Calculated properties

compound  system  theory  remark  result
the reaction Ru(CH3)Cp(CO)2* → Ru(CH3)(CO)2* + (Cp)* on Ru(0001) precovered with 7.5 CO per nm²  1.59 nm² cell  rev-vdW-DF2  this method missed its lab check on clean surfaces' barriers; the barrier may be too high, as the path starts above the reactants' lowest state; the path may rise further; only an estimate, as no saddle converged  transition-state energy relative to the adsorbed reactant 1.30 eV; energy of the activated complex relative to the reactant in the gas phase -1.24 eV
reaction Ni(dmap)2* → Ni(CH3N(CH3)CH2C(CH3)O)(dmap)* + H* on Al/Ni-terminated NiAl(110) precovered with 11.0 H per nm²  1.64 nm² cell, dmap: 1-dimethylamino-2-propoxide  RPBE//rev-vdW-DF2  the saddle has no imaginary mode on a rigid slab  transition-state energy relative to the adsorbed reactant 2.01 eV; difference in gas-referenced transition-state energy between the covered and clean surfaces (covered − clean) 0.53 eV